DFT results

crystal	space group	functional	result
Ge3O4	Pbam	DFT-r2SCAN	shear modulus 34.0 GPa; Young's modulus of elasticity 88.9 GPa; Poisson's ratio ν 0.31; theoretical density 5.17 g/cm3; modulus of hydrostatic compression 62.4 GPa; universal anisotropy factor A_U 5.6
C₁₃H₁₄O₅	P2₁	r2SCAN+rVV10	conduction-band effective mass along b 3.1 m_0; effective mass of electrons along the crystallographic a axis 12 m_0
In₄ZnAg	P4/mmm	DFT-r2SCAN	product of resistivity and electron mean free path along the least favourable axis 12.1 ×10⁻¹⁶ Ω m²
Sn₂Ti₄Hf₃	C2/m	DFT-r2SCAN	principal component of the electric field gradient at the tin site 3.88 ×10²¹ V/m²; Sn quadrupolar asymmetry parameter η_Q 0.09
ordered Ge₀.₄₃₇₅Si₀.₅₆₂₅	Pm	DFT-r2SCAN	energy separation between the two highest valence bands 0.01 eV
Mg8CuZn4	I4/m	DFT-r2SCAN	number of 3d electrons per copper atom in filled states 9.8; Cu 3d-band center vs. E_F (occupied states) -3.49 eV; number of 3d electrons per zinc atom in filled states 10; Zn 3d-band center vs. E_F (occupied states) -7.80 eV
Cu₂YTe₃	C2/m	r2SCAN+rVV10	44 component of the elastic stiffness tensor in Voigt notation 13.7 GPa; 55 component of the elastic stiffness tensor in Voigt notation 12.6 GPa; 66 component of the elastic stiffness tensor in Voigt notation 15.2 GPa; 15 component of the elastic stiffness tensor in Voigt notation 10.0 GPa; 25 component of the elastic stiffness tensor in Voigt notation 1.7 GPa; 35 component of the elastic stiffness tensor in Voigt notation 3.1 GPa
Np₂LaRb₃Te₆	C2/m	r2SCAN+rVV10	net magnetization 0.67 Bohr magnetons per atom